Calculated properties

| compound | theory | result |
|---|---|---|
| oxygen on a monolayer of Pt on Ir on Pt(111) at +2% strain | r²SCAN (VASP, free layers: 2, k points: 12, layers: 4, spin orbit: False) | ΔE_ads(O, θ = 1/4 ML) -1.16 eV; adsorption energy E_ads of the O added between 1/4 and 1/2 ML -0.839 eV; work function shift at 1/4 ML coverage 0.24 eV; ν⊥(O) at 1/4 ML 411 cm-1 |
| oxygen on W(110) | HSE06 (our DFT code) | ΔE_ads(O, θ = 1/4 ML) -4.23 eV; adsorption energy E_ads of the O added between 1/4 and 1/2 ML -4.13 eV; E_ads(O) from 1/2 to 1 ML -3.60 eV; work function shift at 1/4 ML coverage -0.04 eV |
| atomic oxygen on a Mo monolayer on Tc/Mo(110) at a strain of -3% | PET-MAD (a learned potential) | ΔE_ads(O, θ = 1/4 ML) -5.17 eV; adsorption energy E_ads of the O added between 1/4 and 1/2 ML -4.80 eV; E_ads(O) from 1/2 to 1 ML -4.26 eV; ν⊥(O) at 1/4 ML 508 cm-1 |
| oxygen on +2%-strained Re_ML/Pt/Au(111) | r²SCAN (VASP, free layers: 2, layers: 4) | ΔE_ads(O, θ = 1/4 ML) -6.04 eV; adsorption energy E_ads of the O added between 1/4 and 1/2 ML -2.97 eV; E_ads(O) from 1/2 to 1 ML -3.25 eV; ν⊥(O) at 1/4 ML 288 cm-1 |
| oxygen on a monolayer of Pd on Os on Ru(0001) | r²SCAN (our DFT code) | ΔE_ads(O, θ = 1/4 ML) -0.975 eV; adsorption energy E_ads of the O added between 1/4 and 1/2 ML -0.0468 eV; E_ads(O) from 1/2 to 1 ML 1.15 eV; work function shift at 1/4 ML coverage 1.13 eV; ν⊥(O) at 1/4 ML 449 cm-1 |
| atomic oxygen on the Pt monolayer supported on Au(111) at a strain of +2% | the mean of r²SCAN and BEEF-vdW | ΔE_ads(O, θ = 1/4 ML) -1.73 eV; adsorption energy E_ads of the O added between 1/4 and 1/2 ML -1.19 eV; E_ads(O) from 1/2 to 1 ML 0.0966 eV; work function shift at 1/4 ML coverage -0.02 eV; ν⊥(O) at 1/4 ML 348 cm-1; energy change on swapping the surface and subsurface layers under oxygen 0.40 eV per atom |
| O/Sc(0001) at -4.5% strain | r²SCAN (our DFT code, free layers: 2, layers: 4) | ΔE_ads(O, θ = 1/4 ML) -6.56 eV; work function shift at 1/4 ML coverage -0.07 eV; ν⊥(O) at 1/4 ML 354 cm-1 |
| atomic oxygen on the W monolayer supported on Pt(111) at a strain of +2.4% | PET-MAD (a learned potential) | ΔE_ads(O, θ = 1/4 ML) -5.50 eV; adsorption energy E_ads of the O added between 1/4 and 1/2 ML -5.66 eV; E_ads(O) from 1/2 to 1 ML -4.93 eV; ν⊥(O) at 1/4 ML 506 cm-1 |
| oxygen on a monolayer of Mg on Ag on Mg(0001) at -4.9% strain | PET-MAD (a learned potential) | ΔE_ads(O, θ = 1/4 ML) -5.30 eV; adsorption energy E_ads of the O added between 1/4 and 1/2 ML -5.49 eV; E_ads(O) from 1/2 to 1 ML -5.08 eV; ν⊥(O) at 1/4 ML 284 cm-1 |
| O adsorbed on monolayer Re on Rh(111) | PET-MAD (a learned potential) | ΔE_ads(O, θ = 1/4 ML) -4.18 eV; adsorption energy E_ads of the O added between 1/4 and 1/2 ML -4.22 eV; E_ads(O) from 1/2 to 1 ML -3.72 eV; ν⊥(O) at 1/4 ML 530 cm-1 |
| platinum (111) surface with adsorbed O atoms | r²SCAN (our DFT code, four layers) | ΔE_ads(O, θ = 1/4 ML) -1.22 eV; adsorption energy E_ads of the O added between 1/4 and 1/2 ML -0.682 eV; E_ads(O) from 1/2 to 1 ML 0.524 eV; work function shift at 1/4 ML coverage 0.09 eV; ν⊥(O) at 1/4 ML 471 cm-1 |
| oxygen on -2.5%-strained Ni_ML/Co/Ru(0001) | BEEF-vdW (Quantum ESPRESSO) | ΔE_ads(O, θ = 1/4 ML) -2.16 eV; adsorption energy E_ads of the O added between 1/4 and 1/2 ML -1.51 eV; E_ads(O) from 1/2 to 1 ML -0.192 eV; ν⊥(O) at 1/4 ML 388 cm-1 |
| O/Be(0001) at -2.8% strain | r²SCAN (our DFT code, free layers: 2, k points: 12, layers: 4) | ΔE_ads(O, θ = 1/4 ML) -3.81 eV; adsorption energy E_ads of the O added between 1/4 and 1/2 ML -3.37 eV; E_ads(O) from 1/2 to 1 ML -0.492 eV; ν⊥(O) at 1/4 ML 532 cm-1 |
| O adsorbed on monolayer Al on Re(0001) | BEEF-vdW (VASP, free layers: 2, k points: 12, layers: 4, spin orbit: False) | ΔE_ads(O, θ = 1/4 ML) -4.38 eV; adsorption energy E_ads of the O added between 1/4 and 1/2 ML -4.04 eV; E_ads(O) from 1/2 to 1 ML -4.55 eV; work function shift at 1/4 ML coverage 0.57 eV; ν⊥(O) at 1/4 ML 463 cm-1 |
| O/Al(1 ML)/Mo/Al(111) system | PET-MAD (a learned potential) | ΔE_ads(O, θ = 1/4 ML) -5.48 eV; adsorption energy E_ads of the O added between 1/4 and 1/2 ML -5.38 eV; E_ads(O) from 1/2 to 1 ML -6.34 eV; ν⊥(O) at 1/4 ML 371 cm-1 |
| O/V(110) at -4.8% strain | BEEF-vdW (VASP, free layers: 2, layers: 4) | ΔE_ads(O, θ = 1/4 ML) -4.69 eV; adsorption energy E_ads of the O added between 1/4 and 1/2 ML -3.75 eV; E_ads(O) from 1/2 to 1 ML -2.67 eV |